Calculated properties

F6 K2 Na1 Ru1 (P2_1/c, No. 14) was studied in DFT-HSE06, where its calculated least direct gap equals 2.72 eV.